r2SCAN molecular dynamics gives the recoil ejection of MoCl from the surface of MoS$_{2}$ monolayer with S partially exchanged for Cl (2.9 × 10¹⁴ cm⁻²) (outward-normal kick to the whole MoCl group incl. shared ligands, 4 Mo-S, 1 Mo-Cl and 2 Cl-Mo bonds to the surface, Mo 1.90 Å below the highest atom, 1.40 nm² cell, 0 K, one trajectory, 14.76 eV recoil, departing fragment = kicked atoms plus ligands that stayed on them, minus any that broke away) a force pulling the departing fragment back (at 125.67 fs) of 1.51 eV/Å, a force pulling the departing fragment back (at 151.87 fs) of 1.34 eV/Å, a force pulling the departing fragment back (at 183.35 fs) of 1.48 eV/Å, a force pulling the departing fragment back (at 230.36 fs) of 1.48 eV/Å, a force pulling the departing fragment back (at 287.92 fs) of 1.52 eV/Å and a force pulling the departing fragment back (at 351.61 fs) of 1.23 eV/Å.
r2SCAN molecular dynamics predicts that the recoil ejection of Hf from the surface of bare monoclinic HfO$_{2}$(-111) slab (kick 50° from the outward normal at a random open azimuth to the Hf atom, which has 6 Hf-O bonds to the surface and lies 0.91 Å below the highest atom, 1.31 nm² cell at 0 K, one trajectory after a recoil of 37.87 eV, the departing fragment being the kicked atoms with any ligands that hung on them, less any that have broken away) has a force pulling the departing fragment back (at 12.81 fs) of 3.63 eV/Å, a force pulling the departing fragment back (at 25.45 fs) of 3.28 eV/Å, a force pulling the departing fragment back (at 39.56 fs) of 4.90 eV/Å, a force pulling the departing fragment back (at 55.5 fs) of 4.12 eV/Å, a force pulling the departing fragment back (at 73.73 fs) of 0.48 eV/Å and a force pulling the departing fragment back (at 91.53 fs) of 3.08 eV/Å.
r2SCAN molecular dynamics gives the recoil ejection of ZrBr3 from the surface of monoclinic ZrO$_{2}$(-111), initially bare, with O replaced by 2 Br at 6.8 per nm² (2.348 eV recoil of ZrBr$_{3}$ as a whole along the outward surface normal, 3 Zr-Br bonds to the surface, Zr 2.12 Å below the highest atom, 1.33 nm² cell, 0 K, single trajectory, departing fragment = kicked atoms plus any ligands still attached, minus any atoms that broke away) (remark: may be off, as the trajectory didn't conserve energy well) a force pulling the departing fragment back (at 545.03 fs) of -0.06 eV/Å and a force pulling the departing fragment back (at 701.02 fs) of 0.07 eV/Å.